- rhombohedral CdTlF₆ [R3̄]: DFT-HSE06 (remark: doubtful: it includes the strain energy of another functional's geometry) formation energy -1.61 eV per atom